{"compound": "Pb₂Li₂S₃", "space_group": "C2/m, no. 12", "method": "GGA-PBEsol", "lowest optical phonon frequency at Γ (imaginary shown as negative) [cm⁻¹]": 46.89}
{"compound": "V4GaSiN2", "space_group": "P-6m2", "method": "PET-OMat-S (machine-learned potential)", "lowest optical phonon frequency at Γ (imaginary shown as negative) [cm⁻¹]": 108.1}
{"compound": "AlGa₂AsTe₃", "space_group": "Cm, no. 8", "method": "DFT-LDA", "lowest optical phonon frequency at Γ (imaginary shown as negative) [cm⁻¹]": 33.95}
{"compound": "MgTe", "space_group": "R3m, no. 160", "system": "(0001) plane strained biaxially by +0.5%", "method": "r²SCAN", "lowest optical phonon frequency at Γ (imaginary shown as negative) [cm⁻¹]": 37.96, "average κL at 300 K [W/mK]": 14.78, "300 K lattice thermal conductivity (LTC) transverse to the c axis [W/mK]": 14.93, "c-axis lattice thermal conductivity at 300 K [W/mK]": 14.48, "isotropic average of the lattice thermal conductivity tensor at 300 K in the absence of isotopic disorder [W/mK]": 15.69}